DFT results

The etch step (*O)3SiF + H2O(g) → (*O)2SiF(OH) + *OH (H2O breaking the Si-O back bond; biaxially strained by +4%) on α-cristobalite SiO2(101) with 4.9 single silanols per nm² (1.76 nm² cell) was studied in HSE06-D3(BJ)//r2SCAN+rVV10 (remark: r2SCAN+rVV10 missed its lab check on barriers; a higher saddle may lie on the way; the reference surface relaxed to a lower form), where its energy barrier from the adsorbed reactants to the transition state equals 1.65 eV, its transition-state energy minus the sum of the isolated reactant energies equals 0.96 eV and its back-reaction barrier equals 0.82 eV.